InGaZnO4 in the amorphous state, H atom (neighbours Zn at 1.71 Å (which has 3 O), In at 1.89 Å (4 O); nearest O at 2.59 and 2.71 Å) at interstitial H (charge -1; as H on metal; nearest metals Zn at 1.7 Å, In at 1.9 Å, Zn at 2.7 Å, In at 2.9 Å and Ga at 3.3 Å) by r2SCAN meta-GGA (remark: such values missed their lab check, which had only other elements; a learned potential made the glass; usually not the lowest form at this charge; includes a lasting rearrangement of the glass) -> electric quadrupole coupling constant C_Q of the ²H nucleus 0.069 MHz, η (EFG) 0.10